Within r2SCAN, with polar phonons by Feynman's polaron, post-perovskite NaZnF3 (Cmcm) is found to have a Fröhlich polaron mass for electrons of 1.287 m_0.